According to LC-ωPBE-D3(BJ)/SMD//B3LYP-D4, the attack of water that breaks the Si–Si bond of the SiGe cluster model Si(GeH3)2(OH)-SiH3 in the aqueous phase (3 additional explicit water molecules, pure water, direct pathway without an adduct) (remark: this method missed its lab check) has a Gibbs energy of the reactant complex relative to the separated reactants (25 °C) of 12.1 kJ/mol, a Gibbs energy of the first transition state relative to the separated reactants (Si-O forms, Si-Si breaks and H transfer, 25 °C) of 119.4 kJ/mol, a Gibbs energy of the intermediate relative to the separated reactants (with the bond broken and a new group on the center, 25 °C) of 108.2 kJ/mol, a Gibbs energy of the second transition state relative to the separated reactants (H transfer, 25 °C) of 110.6 kJ/mol and a Gibbs energy of the product complex relative to the separated reactants (25 °C) of -65.2 kJ/mol.
At the a collision-limit estimate on r2SCAN-D4//PBE0-D3(BJ) level, the gas-phase reaction Re(CF3)(CO)5 → Re(CF3)(CO)4 + CO (remark: not checked against measurements) shows a log10 of an upper bound on the high-pressure rate constant in s⁻¹ (200 °C) of -1.9, a log10 of an upper bound on the high-pressure rate constant in s⁻¹ (300 °C) of 1.5 and a log10 of an upper bound on the high-pressure rate constant in s⁻¹ (400 °C) of 3.9.
According to scalar-relativistic Hartree-Fock, a pair of neutral Ar and Cr atoms in vacuum (state: lowest found, energy reference: free atoms) (remark: not checked against measurements) has an interaction energy (0.2 Å apart) of 8303.1 eV, an interaction energy (0.25 Å apart) of 5265.5 eV, an interaction energy (0.3 Å apart) of 3453.9 eV, an interaction energy (0.35 Å apart) of 2357.7 eV, an interaction energy (0.4 Å apart) of 1654.6 eV and an interaction energy (0.45 Å apart) of 1192.3 eV.
According to r²SCAN, W_Hf in HfZrO4 [Pc] (net spin moment: 2 μB for charge 0, 3 μB for charge -1) (remark: from an extrapolated curve; such barriers missed their lab check, and real ones can be far lower) has a classical capture barrier from the configuration-coordinate curves (electron capture at charge 0) of 0.11 eV and a Marcus capture barrier (electron capture at charge 0) of 0.11 eV.
According to r2SCAN+rVV10, the reaction Sr-O + H2O → Sr-OH + H-O of one molecule with one Sr-O bond in non-crystalline SrTiO3 (at one 2.63 Å bond picked for a low transition state, with the attacked Sr bonded to 7 O, and the leaving O to 1 Ti and 3 Sr at angles of 90°, 118° and 145° to the bond, before the molecule comes) (remark: a learned potential made the glass) has a Bader charge of the attacked Sr of 1.62 e and a Bader charge of the leaving O of -1.28 e.
At the ωB97M-V//ωB97X-D3(BJ) level, the reaction SiH(NSi2H6)⁺(g) → Si(NSi2H6)⁺(g) + H(g) (remark: not checked against measurements) shows a dissociation energy at 0 K of 1.22 eV.
According to r2SCAN+rVV10, the reaction SiH3* → SiH2* + H* (further dissociation; following SiH4 → SiH3* + H*; the grafted Si is bonded to three Rh of the surface) on clean (111) surface of Rh (0.99 nm² slab cell) (remark: a ligand had already left the adsorbed group, unlike in the equation; r2SCAN+rVV10's magnetism here may be an artefact; the starting fragment isn't quite the equation's) has a zero-point correction to the activation barrier of -0.08 eV and a zero-point correction to the reaction energy of -0.05 eV.
According to LAK on r2SCAN geometries, an O atom (bonded to 4 Zn at 1.94 to 2.06 Å) in a-In–Ga–Zn–O with cation ratio In:Ga:Zn = 1:1:2 (quenched, defect-free, sample ID 5) (remark: such values missed their lab check; a learned potential made the glass) has a quadrupole coupling C_Q of ¹⁷O of 2.75 MHz.
According to r2SCAN on HSE06 geometries, Mn on In's site in bixbyite In2O3 [Ia-3] (charge +1, spin 3/2, on the In site with 6 O at a mean 2.18 Å, about S6 symmetry, nucleus: Mn with 6 O at 1.96 Å, part of the defect and with the most spin) has a net spin on the atom (in its Voronoi cell) of 2.982 electrons.
According to r2SCAN with HSE06 band edges, Li_i in B-Ta2O5 (each chemical potential set to the energy per atom of the pure element) (remark: a lower state may be missing; not checked against measurements) has a formation energy with Fermi level in mid gap of -3.28 eV and a most stable charge with Fermi level in mid gap of 1 e.
According to B2GP-PLYP-D3(BJ)//ωB97X-D3(BJ), gaseous Si(nPr) (name: propylsilicon) (remark: not checked against measurements) has a vertical ionization energy of 6.89 eV, an adiabatic ionization energy of 6.66 eV, a vertical electron affinity of 0.71 eV and an anion vertical detachment energy of 0.86 eV.
According to r2SCAN+rVV10, zinc blende Al0.83Sc0.17N with O on 12.5% of the anion sites and compensating vacancies on 4.17% of the cation sites (stress-free, one quasi-random Al38Sc8N42O6 cell) (remark: not checked against measurements) has a lattice constant a of 4.430 Å.
According to RPBE, an isolated Co adatom on Ru(0001) covered with 0.25 ML of C (remark: the same calculation in r2SCAN+rVV10 missed its lab check on metal adatoms; the added element's arrangement is assumed) has an adsorption energy from the free atom (negative if bound) of -3.518 eV.
According to r2SCAN on HSE06 geometries, Ni on Si's site in 4H-SiC [P63mc] (4H polytype, charge -2, spin 1, on the hexagonal site of Si, about C3v symmetry, nucleus: C with 3 Si at 1.81 Å and 1 Ni at 2.03 Å, 2.03 Å from the atom with the most spin) has a net spin on the atom (in its Voronoi cell) of 0.029 electrons.
At the HSE06 ΔSCF on r2SCAN+rVV10 geometries level, a C atom (in C8H21HfN2O2; bonded to 3 H and C; one of 2 alike) of the adsorbed product of the step O-Hf(NEtMe)3* + glycol → O-Hf(NEtMe)2(OCH2CH2OH)* + HNEtMe (earlier: Hf(NEtMe)4 binds at O-H and loses NEtMe as HNEtMe) on α-cristobalite SiO2(101) with 4.9 single silanols per nm² (coverage 0.61 per nm²) (remark: not checked against measurements; the product may have lower forms) shows a core-level C 1s binding-energy shift (relative to C bonded to 3 H and C in gaseous Hf(NEtMe)4) of -0.21 eV.
According to r2SCAN+rVV10, an isolated CO molecule on unsupported graphene with a V_10 pore (two fused hexagons removed) terminated by 8 H atoms, one per edge atom (at the maximum of the minimum-energy path through the sheet) has a distance of its centre of mass from the sheet's mid-plane of 0.11 Å, a lateral distance of its centre of mass from the defect's centre of 0.02 Å, an acute angle between the line from the molecule's O to its C and the sheet's normal of 24 degrees, a Bader charge of the molecule of -0.02 e, a shortest distance from the molecule's C to the sheet's H of 2.40 Å and a shortest distance from the molecule's O to the sheet's H of 2.38 Å.
At the HSE level, C on Si's site next to interstitial C in diamond cubic Si [Fd-3m] (charge -1, spin 1/2, about C2v symmetry, nucleus: Si with 4 Si at 2.34 to 2.35 Å, 4.43 Å from the atom with the most spin, mean of 4 alike) (remark: the isotropic part lacks core polarization) shows an isotropic ²⁹Si hyperfine coupling a of -6.86 MHz and an axial ²⁹Si hyperfine coupling b (A∥ = a + 2b) of -1.34 MHz.
At the HSE06 on r2SCAN+rVV10 geometries level, wurtzite AlN alloyed with Sc at 12.5% of the cation sites (unstressed, one Al42Sc6N48 SQS, uniform polarity inversion across the flat-layer hexagonal state) (remark: not checked against measurements) shows a switching barrier of 162.1 meV per formula unit.
At the DFT-LDA level, a 4-layer stack of WS2 in AbA BcB CaC AbA stacking (sites lettered from the bottom, anions in capitals) (remark: not checked against measurements) shows a valence band maximum relative to the vacuum above of -5.400 eV and a conduction band minimum relative to the vacuum above of -4.422 eV.
At the LAK on r2SCAN geometries level, an In atom (bonded to 5 O at 2.06 to 2.34 Å) in indium zinc oxide (amorphous, 5 In per 1 Zn) (quenched, defect-free, sample ID 2) (remark: such values missed their lab check, which had only other elements; a learned potential made the glass; the sign means little, as η is near 1) shows a quadrupole coupling C_Q of ¹¹⁵In of -220 MHz.
According to r2SCAN+rVV10, monoclinic (P21/c) HfO2 with Si on 6.25% of the cation sites (clamped to the polar phase's (111) plane at -3% biaxial strain, in its own lowest orientation, one quasi-random Hf30Si2O64 cell) (remark: the monoclinic phase is strongly distorted) has an effective coordination number of Si of 4.9, a mean bond length of Si of 1.737 Å, an effective coordination number of Hf of 6.3, a mean bond length of Hf of 2.101 Å, an effective coordination number of O of 3.0 and a mean bond length of O of 2.061 Å.
According to B2GP-PLYP-D3(BJ)//ωB97X-D3(BJ), dissociative electron attachment to gas-phase GeH3(SiH3) forming SiH3⁻ and GeH3 (remark: not checked against measurements) has a thermochemical threshold energy at 0 K of 1.87 eV.
At the RPBE-D3//r2SCAN+rVV10 level, adsorbed H2S on an unsupported MoS2 monolayer (molecularly adsorbed at 0.72 per nm²) (remark: not checked against measurements) shows an adsorption energy (negative if bound) of -0.18 eV.
At the r²SCAN level, Sn at the Rh(111)/α-quartz SiO2(0001) coincidence interface with O-terminated SiO2 (1 solute per 0.81 nm², 13:4 surface unit cell match, twist angle 13.9°, SiO2 strain -1.5% and -1.5%) (remark: not checked against measurements; an idealized interface, with no sites tried inside the SiO2; the host has moments that may be an artifact; the fracture surfaces are metastable; the bare oxygen-rich face may have a lower form) shows a free-surface segregation energy from a substitutional site in bulk Rh (negative if bound) (solute on the Rh fracture surface) of -2.11 eV.
At the HISS level, Ag_i in monoclinic HfO2 [P2_1/c] (net spin moment: 1 μB for charge +2, 0 μB for charge +1) shows a mass-weighted displacement ΔQ between the charge states (+2/+1) of 8.39 amu^½ Å and a largest displacement of an atom between the charge states (+2/+1) of 0.72 Å.
According to CCSD(T)//PBE0-D3(BJ), the gas-phase reaction LaPh3 → LaPh2 + Ph (remark: not checked against measurements) has a bond dissociation enthalpy at 298 K of 323.8 kJ/mol.
At the r²SCAN level, O at the coincidence interface of Rh(111) with bcc Ta(110) (one solute atom per 0.75 nm², matched at 6:5 surface cells, rotated by 19.5°, Ta strained by -0.4% and -2.4%) (remark: not checked against measurements; an idealized interface, with no sites tried inside the Ta) shows a segregation energy from an interstitial site in bulk Rh (negative if bound) (most stable site) of -4.64 eV.
According to LDA on r2SCAN+rVV10 geometries, an unsupported monoclinic θ-Al2O3(-201) film (C2/m, 8 cation layers) (indices based on a 11.8 × 2.9 × 5.6 Å unit cell, bare surfaces) (remark: not checked against measurements) has a surface energy (mean of both faces) of 1.46 J/m², an energy relative to the bulk α (corundum, R-3c) phase of 361.4 meV per cation, an energy of the crystal that it was cut from relative to the bulk α (corundum, R-3c) phase of 127.8 meV per cation and a magnitude of the difference between its faces' vacuum levels of 0.00 eV.
According to r²SCAN, an O atom (bonded to 1 In, 1 Ga and 1 Zn; 2.78 Å from the defect) at interstitial H (charge -1; as H on metal; nearest metals Ga at 1.7 Å, Ga at 1.8 Å, Ga at 2.5 Å, In at 2.8 Å and Ga at 3.2 Å) in InGaZnO4 (amorphous, quench rate = 270 K/ps) (remark: not checked against measurements; a learned potential made the glass; usually not the lowest form at this charge; includes a lasting rearrangement of the glass; without the cell's charged background, about 0.2 eV higher per unit of positive charge; with the core hole its sign may differ) has an initial-state O 1s binding-energy shift (relative to its element's mean in the defect-free film) of 0.16 eV and an initial-state O 1s binding-energy shift (relative to the same atom without the defect) of 0.13 eV.
At the r2SCAN+rVV10 level, m-phase Hf0.5Zr0.5O2 (P21/c) with a germanium content of 6.25% of all cations (ε_xx = ε_yy = 0% referred to the polar phase's (111) plane, this phase's own lowest-energy orientation, one SQS realization, Hf15Zr15Ge2O64) (remark: not checked against measurements; the monoclinic phase is strongly distorted) shows a mean static permittivity (at fixed strain) of 27.0, a static permittivity normal to the film (at fixed strain, with its long axis at about 55° to the film's normal, its twofold axis at about 55° to the film's normal and the normal within its acute angle) of 22.7, a mean optical permittivity of 4.70, a lowest principal static permittivity (at fixed strain) of 16.8, a middle principal static permittivity (at fixed strain) of 24.7 and a highest principal static permittivity (at fixed strain) of 39.4.
According to RPBE//rev-vdW-DF2, the reaction CH3CO* → CH3* + CO* on Mo(110) has an activation barrier from the adsorbed reactant of 1.39 eV.
At the LAK on r2SCAN geometries level, a Zn atom (bonded to 4 O; 2.95 Å from the defect) at interstitial H (charge -1; as a hydroxyl; nearest metals Ga at 2.3 Å, Zn at 2.4 Å, Ga at 2.7 Å, Ga at 2.8 Å and Zn at 2.9 Å) in gallium zinc oxide (amorphous, 1 Ga per 2 Zn) (remark: such values missed their lab check; a learned potential made the glass; metals trap two of the electrons, and in HSE06 such forms are almost never as stable as charge +1) shows a quadrupole coupling C_Q of ⁶⁷Zn of -18.7 MHz.